DFT results

Calculations on CuGe (space group P63/mmc, no. 194) with r2SCAN meta-GGA yield an interband ε2 at 0.5 eV of 40, an interband ε2 at 0.75 eV of 50, an interband ε2 at 1 eV of 47, an interband ε2 at 1.25 eV of 33, an interband ε2 at 1.5 eV of 37 and an interband ε2 at 2 eV of 22.

With r2SCAN meta-GGA, we obtain for Zr2Mo4C3As3 (space group C2/c) a resistivity–mean free path product along the worst axis of 29.3 ×10⁻¹⁶ Ω m².